Simulation summary

At the r²SCAN+rVV10 on rescaled rev-vdW-DF2 geometries level, W in place of one Mo atom 2.3 Å below the Mo/Si-terminated tetragonal MoSi2(110) surface (remark: the same calculation in rev-vdW-DF2 missed its lab check on pure metals) shows an energy to replace one molybdenum atom with tungsten using the elemental solids as reservoirs of 0.48 eV and a segregation energy relative to the equivalent site 4.6 Å below the surface (negative if this site is favored) of 0.02 eV.